dried amorphous SiO2, with strained, exposed Si and 1.4 free OH per nm², surface O atom (bonded to Si, and to Xe of the adsorbate; 0.8 Å below the adsorbate-free surface's top heavy atom) beside reacted XeF2 (split into FXe (on O) and F (on Si)), coverage 0.69 per nm²
functional: r²SCAN ΔSCF on r²SCAN+rVV10 geometries
remark: its lab check passed, but had no case like this; one small patch, and a learned potential made the glass; the surface is metastable, as it has a lower form; other products may be lower
O 1s XPS binding energy referred to the vacuum level of the surface before adsorption and calibrated to a single measured peak: 537.44 eV
XPS chemical shift of O 1s from the substrate component: -0.73 eV
initial-state term of ΔE_B(O 1s) relative to the substrate line: 0.11 eV
final-state contribution to the O 1s core-level shift relative to the substrate peak: -0.84 eV

non-crystalline Al2O3 carrying 7.2 OH per nm² of surface, surface O atom (bonded to H and 2 Al; donating an H bond to O; 2.5 Å below the adsorbate-free surface's top heavy atom) beside intact adsorbed SiH3Cl, adsorbed at an areal density of 0.90/nm²
functional: PBEsol ΔSCF on r²SCAN+rVV10 geometries
remark: its lab check passed, but had no case like this; one small patch, and a learned potential made the glass; the surface is metastable, as it has a lower form; a bond of the surface opens
O 1s XPS binding energy referred to the vacuum level of the surface before adsorption and calibrated to a single measured peak: 537.85 eV
XPS chemical shift of O 1s from the substrate component: 1.80 eV

Ru(0001) with a quarter monolayer of atomic oxygen adsorbed at hcp hollows in a (2×2) arrangement, surface O atom (bonded to Ru, and to Al of the adsorbate; 0.8 Å above the adsorbate-free surface's top heavy atom) beside reacted AlH3(NMe3) (split into C3H11AlN (on O and Ru) and H (on Ru)), adsorbed at an areal density of 0.99/nm²
functional: RPBE ΔSCF on r²SCAN+rVV10 geometries
remark: its lab check passed, but had no case like this; other products may be lower
binding energy E_b of the oxygen 1s level with respect to the Fermi energy after calibration to one experimental line: 528.63 eV

hydroxyl-covered monoclinic HfO2(-111) with OH densities of 2.3 nm⁻² (terminal) and 2.3 nm⁻² (bridging), surface O atom (bonded to 2 Hf, and to Hf of the adsorbate; 0.7 Å below the adsorbate-free surface's top heavy atom) beside the adsorbed product of the step O-H* + O-HfBr3* → (O)2HfBr2* + HBr (earlier: HfBr4 binds at O-H and loses Br as HBr), adsorbed at an areal density of 0.76/nm²
functional: PBEsol ΔSCF on r²SCAN+rVV10 geometries
remark: its lab check passed, but had no case like this; the product may have lower forms
O 1s XPS binding energy referred to the vacuum level of the surface before adsorption and calibrated to a single measured peak: 535.39 eV
XPS chemical shift of O 1s from the substrate component: 0.04 eV

bare amorphous InGaZnO4, surface O atom (bonded to Ga, and to Si of the adsorbate; 0.2 Å above the adsorbate-free surface's top heavy atom) beside reacted SiH4 (split into SiH3 (on O) and H (on Ga)), coverage 0.86 per nm²
functional: r²SCAN ΔSCF on r²SCAN+rVV10 geometries
remark: its lab check passed, but had no case like this; one small patch, and a learned potential made the glass; other products may be lower
O 1s XPS binding energy referred to the vacuum level of the surface before adsorption and calibrated to a single measured peak: 536.42 eV
XPS chemical shift of O 1s from the substrate component: 0.39 eV
initial-state term of ΔE_B(O 1s) relative to the substrate line: -0.66 eV
final-state contribution to the O 1s core-level shift relative to the substrate peak: 1.05 eV

clean cubic TaN(100) in a distorted geometry, O atom (bonded to 2 H, and to Ta of the surface) of intact adsorbed H2O, adsorbed at an areal density of 0.65/nm²
functional: PBEsol ΔSCF on r²SCAN+rVV10 geometries
remark: its lab check passed, but had no case like this; the thin slab distorts; the surface is metastable, as it has a lower form; the slab is probably too thin, so it may be 0.4 eV off; at best metastable, as a reacted form is lower
binding energy E_b of the oxygen 1s level with respect to the Fermi energy after calibration to one experimental line: 534.44 eV